{"compound": "Nb₂Rh₅Pt₅", "space_group": "C2/m, #12", "system": "(1 0 0) facet, 10.4 Å thick film", "method": "PET-MAD-S 1.6 (machine-learned potential)", "surface energy [J/m2]": 2.34}
{"compound": "Y₂PdGa", "space_group": "Fm3̄m, #225", "system": "(1 1 0) facet, 7.4 Å thick film", "method": "HSE06", "remark": "doubtful: it includes the strain energy of another functional's geometry", "surface energy [J/m2]": 1.07}
{"compound": "TiMo₂Al", "space_group": "F4̄3m, #216", "system": "(1 1 0) facet, 6.6 Å thick film", "method": "r2SCAN+rVV10", "surface energy [J/m2]": 2.54}
{"compound": "orthorhombic CaVO₃", "space_group": "Pnma, #62", "system": "(1 0 0) facet, 5.3 Å thick film", "method": "r2SCAN+D3(BJ)", "remark": "doubtful: it includes the strain energy of another functional's geometry", "surface energy [J/m2]": 1.39}
{"compound": "Nb₄Ru₅Co", "space_group": "C2/m, #12", "system": "(0 1 0) facet, 8.4 Å thick film", "method": "PET-OMat-S (machine-learned potential)", "surface energy [J/m2]": 2.33}
{"compound": "Cs₂CdGeTe₄", "space_group": "I4̄2m, #121", "system": "(1 0 0) facet, 13.5 Å thick film", "method": "PBEsol", "surface energy [J/m2]": 0.18}
{"compound": "V₂Ru", "space_group": "P3̄m1, #164", "system": "(101̄0) facet, 10.9 Å thick film", "method": "r2SCAN", "surface energy [J/m2]": 3.23}
{"compound": "BaRh₂Zn₂", "space_group": "I4/mmm, #139", "system": "(1 0 0) facet, 9.0 Å thick film", "method": "PBEsol", "surface energy [J/m2]": 1.12}
{"compound": "Mg₂ScPd₂", "space_group": "P3̄m1, #164", "system": "(112̄0) facet, 9.0 Å thick film", "method": "PBEsol", "surface energy [J/m2]": 1.16}
{"compound": "Al2BP2As", "space_group": "I-4m2", "system": "(100) surface, 7.3 Å film", "method": "optB86b-vdW", "remark": "doubtful: it includes the strain energy of another functional's geometry", "surface energy [J/m2]": 0.95}
{"compound": "MnP-type PtSi", "system": "(1 1 0) facet, 9.1 Å thick film", "method": "r2SCAN", "surface energy [J/m2]": 1.53}
{"compound": "CaZn₂Al₂", "space_group": "P4/nmm, #129", "system": "(1 1 0) facet, 4.1 Å thick film", "method": "PBEsol", "surface energy [J/m2]": 1.08}
{"compound": "Ag₅Al₄", "space_group": "I4/mmm, #139", "system": "(1 0 0) facet, 8.7 Å thick film", "method": "vdW-DF-cx", "remark": "doubtful: it includes the strain energy of another functional's geometry", "surface energy [J/m2]": 1.30}
{"compound": "CsRb₄F₅", "space_group": "C2/m, #12", "system": "(0 1 0) facet, 4.0 Å thick film", "method": "MACE-MPA-0 (machine-learned potential)", "surface energy [J/m2]": 0.32}
{"compound": "LaScO₃", "space_group": "P6̄m2, #187", "system": "(112̄0) facet, 17.8 Å thick film", "method": "LDA", "remark": "doubtful: it includes the strain energy of another functional's geometry", "surface energy [J/m2]": 1.76}
{"compound": "LuSn₂", "space_group": "Cmcm, #63", "system": "(0 0 1) facet, 6.4 Å thick film", "method": "HSE06", "remark": "doubtful: it includes the strain energy of another functional's geometry", "surface energy [J/m2]": 1.04}
{"compound": "CoPdNi₂", "space_group": "I4̄m2, #119", "system": "(1 0 0) facet, 3.6 Å thick film", "method": "HISS", "remark": "doubtful: it includes the strain energy of another functional's geometry", "surface energy [J/m2]": 1.42}
{"compound": "InGaSe₃", "space_group": "Cc, #9", "system": "(0 1 0) facet, 17.9 Å thick film", "method": "PBEsol", "surface energy [J/m2]": 0.34}
{"compound": "Sr₂N₂Cl", "space_group": "C2/c, #15", "system": "(0 1 0) facet, 6.1 Å thick film", "method": "HSE06", "remark": "doubtful: it includes the strain energy of another functional's geometry", "surface energy [J/m2]": 0.59}
{"compound": "RhPdNiAl", "space_group": "F-43m", "system": "(110) surface, 6.3 Å film", "method": "SevenNet-l3i5 (machine-learned potential)", "surface energy [J/m2]": 1.60}
{"compound": "TiIrGe", "space_group": "Pnma, #62", "system": "(0 1 0) facet, 5.9 Å thick film", "method": "r2SCAN+rVV10", "remark": "doubtful: it includes the strain energy of another functional's geometry", "surface energy [J/m2]": 2.29}
{"compound": "MgZnS₂", "space_group": "I4̄2d, #122", "system": "(1 1 0) facet, 9.8 Å thick film", "method": "BLYP", "remark": "doubtful: it includes the strain energy of another functional's geometry", "surface energy [J/m2]": 0.46}
{"compound": "Pt2Cu", "space_group": "I4/mmm", "system": "(001) surface, 11.2 Å film", "method": "HSE12", "remark": "doubtful: it includes the strain energy of another functional's geometry", "surface energy [J/m2]": 1.98}
{"compound": "Pt3Sn", "space_group": "P63/mmc", "system": "(0001) surface, 6.9 Å film", "method": "PET-OMat-S (machine-learned potential)", "surface energy [J/m2]": 1.00}
{"compound": "W₂NiP₃", "space_group": "C2/m, #12", "system": "(1 0 0) facet, 18.2 Å thick film", "method": "PBEsol", "surface energy [J/m2]": 2.12}
{"compound": "ScAl₅N₆", "space_group": "P31m, #157", "system": "(101̄0) facet, 9.6 Å thick film", "method": "MACE-MPA-0 (machine-learned potential)", "surface energy [J/m2]": 2.07}
{"compound": "Ti₅Mo", "space_group": "P1̄, #2", "system": "(1 1 0) facet, 10.5 Å thick film", "method": "r2SCAN", "surface energy [J/m2]": 2.40}
{"compound": "PdNiIn3", "space_group": "P-3m1", "system": "(10-10) surface, 7.7 Å film", "method": "HSE06", "remark": "doubtful: it includes the strain energy of another functional's geometry", "surface energy [J/m2]": 1.22}
{"compound": "SrHgSn", "space_group": "P6₃mc, #186", "system": "(112̄0) facet, 4.9 Å thick film", "method": "HSE06", "remark": "doubtful: it includes the strain energy of another functional's geometry", "surface energy [J/m2]": 0.71}
{"compound": "InAl₃PAs₃", "space_group": "R3m, #160", "system": "(112̄0) facet, 8.1 Å thick film", "method": "LDA", "remark": "doubtful: it includes the strain energy of another functional's geometry", "surface energy [J/m2]": 0.88}
{"compound": "TaRu₃", "space_group": "P6₃/mmc, #194", "system": "(0001) facet, 6.5 Å thick film", "method": "HSE06", "remark": "doubtful: it includes the strain energy of another functional's geometry", "surface energy [J/m2]": 2.56}
{"compound": "Sn₄SbP₂", "space_group": "R3̄m, #166", "system": "(101̄1) facet, 10.5 Å thick film", "method": "PBEsol", "surface energy [J/m2]": 0.53}